Calculated properties

ilmenite iron(II) titanate, (10-14)-oriented surface by r2SCAN -> surface energy 0.9 J/m²
LaBi₂Te₄I (P3m1, #156), (10-13)-oriented surface by r2SCAN+rVV10 -> surface energy 0.4 J/m²
Er₃Ru₄Al₁₂ (P6₃/mmc, #194), (11-20)-oriented surface by r2SCAN -> surface energy 1.7 J/m²
Hg₇Ge₅F₁₈ (P321, #150), (11-20)-oriented surface by r2SCAN+D4 (remark: perhaps lowered by a distortion) -> surface energy 0.2 J/m²
TaVRe2 (Fm-3m), (221) surface by r2SCAN -> surface energy 3.6 J/m²
Pb2GeTa4O13 (P21), (110) surface by r2SCAN -> surface energy 0.9 J/m²
TiTaRe₂ (Fm-3m, #225), (221)-oriented surface by r2SCAN -> surface energy 3.5 J/m²
V₄N₅ (P6₃/mmc, #194), (10-12)-oriented surface by PBEsol -> surface energy 2.8 J/m²
ZrMoN₂ (Pnma, #62), (101)-oriented surface by r2SCAN -> surface energy 2.0 J/m²
Zn2GeO4 (R-3), (21-31) surface by r2SCAN -> surface energy 1.0 J/m²
WTc₃ (P6₃/mmc, #194), (10-10)-oriented surface by r2SCAN -> surface energy 2.5 J/m²
Ti₂Ta (I4/mmm, #139), (105)-oriented surface by LDA -> surface energy 2.1 J/m²
calcium metatantalate (CaTa₂O₆) (P4₂/mnm, #136), (103)-oriented surface by r2SCAN -> surface energy 1.0 J/m²
beryllium molybdate (BeMoO₄) (F-43m, #216), (110)-oriented surface by PBEsol -> surface energy 0.3 J/m²
KNa5(O2)3 (Amm2), (120) surface, another cut by r2SCAN -> surface energy 0.6 J/m²
MgZn₇O₈ (P3m1, #156), (10-10)-oriented surface by r2SCAN -> surface energy 1.1 J/m²
PdPtSe₂ (Pmmm, #47), (011)-oriented surface by r2SCAN -> surface energy 0.5 J/m²
Nb9Ge2Sb (P-3c1), (10-10) surface by r2SCAN -> surface energy 1.9 J/m²
GaSi₄As (P2₁2₁2₁, #19), (014)-oriented surface by r2SCAN -> surface energy 1.1 J/m²
Mn₃Co₃GeSiP (P-6, #174), (10-11)-oriented surface by r2SCAN -> surface energy 1.8 J/m²
Gd₂CoIrB₄ (P2₁/m, #11), (10-1)-oriented surface by r2SCAN+rVV10 -> surface energy 2.1 J/m²
CsDyS₂ (R-3m, #166), (0001)-oriented surface by r2SCAN+rVV10 -> surface energy 0.6 J/m²
Mg2InSbN4 (I-42m), (110) surface by r2SCAN -> surface energy 2.1 J/m²
Rb2TiIr2WO12 (Cm), (10-1) surface by r2SCAN (remark: may be polar) -> surface energy 0.7 J/m²
TiF4 (I4/mmm), (102) surface by r2SCAN+rVV10 -> surface energy 0.2 J/m²
ScNb₂MoC₃H (R3m, #160), (01-15)-oriented surface by PBEsol -> surface energy 2.0 J/m²
Sc4Zr3O12 (P-1), (10-1) surface by r2SCAN -> surface energy 1.2 J/m²
distorted-rutile niobium dioxide (I4₁/a, #88), (101)-oriented surface by r2SCAN (remark: perhaps lowered by a distortion) -> surface energy 1.3 J/m²
DyRhZn₂ (Fm-3m, #225), (210)-oriented surface by PBEsol (remark: perhaps lowered by a distortion) -> surface energy 1.0 J/m²
HfWRe₂N₆ (C222₁, #20), (001)-oriented surface by r2SCAN -> surface energy 2.4 J/m²
CsLiGa₂S₂Cl₄ (C2/c, #15), (110)-oriented surface by r2SCAN (remark: perhaps lowered by a distortion) -> surface energy 0.1 J/m²
Ta5AlSb2 (I4/mcm), (110) surface by PBEsol -> surface energy 1.9 J/m²